* Hf(CH3O)(MeCp)2 adsorbed on Si-terminated HfSi(210) (axes b < c < a): rev-vdW-DF2 C-O bond length within the adsorbate 1.44 Å
* AlH(dmap) adsorbed on Al-terminated Ni2Al3(10-11), dmap: 1-dimethylamino-2-propoxide: rev-vdW-DF2 C-O bond length within the adsorbate 1.44 Å, Al-N bond length within the adsorbate 2.09 Å, C-N bond length within the adsorbate 1.48 Å, Al-H bond length within the adsorbate 1.72 Å